{"formula": "USSe", "sg": "Pnma, #62", "xc": "DFT-PBEsol", "volume [Å³ per atom]": 20.4}
{"formula": "L12 trinickel silicide", "case": "Ru dopant on a Si site, 1 in 8", "xc": "DFT-PBEsol", "density of states within about 0.4 eV of the Fermi level [states/eV per atom]": 0.834, "spin polarisation near the Fermi level [%]": -3.18, "net spin moment of the cell [μB]": 2.354, "largest spin moment on one atom [μB]": 0.845}